[HISS] V_As near the Al2O3/As-terminated GaAs(001) interface, 3.6 Å into the GaAs from interface 1, the upper As-terminated (001) face of GaAs against Al2O3, at a site bonded to 4 Ga (remark: one site in one model; a metastable level in HSE06; the defect moves or rebonds away from this site; not converged with the cell's size; the same calculation in HSE06 missed its lab check): Et − Ev (0/-1), GaAs = 0.69 eV, Et − Ev (-1/-2), GaAs = 1.34 eV, Et − Ev (-2/-3), GaAs = 1.38 eV
[TASK] arsenic vacancy near the HfO2/GaAs(110) interface, 5.0 Å into the GaAs from interface 1, the upper (110) face of GaAs against HfO2, site bonded to 4 Ga (remark: one site in one model; a metastable level in HSE06; the same calculation in HSE06 missed its lab check): Et − Ev (+1/0), GaAs = 0.66 eV, Et − Ev (0/-1), GaAs = 0.66 eV
[HSE06] As vacancy near the heterointerface of In0.5Ga0.5P grown pseudomorphically on GaAs(001), 2.1 Å into the GaAs from interface 1, site bonded to 4 Ga (remark: one site in one model; the defect moves or rebonds away from this site; not converged with the cell's size; this method missed its lab check): Et − Ev (-1/-3), GaAs = 1.03 eV, thermodynamic transition level (-1/-3), energy below the conduction band edge of GaAs = 0.21 eV, Et − Ev (-1/-3), In0.5Ga0.5P = 1.39 eV, thermodynamic transition level (-1/-3), energy below the conduction band edge of In0.5Ga0.5P = 0.37 eV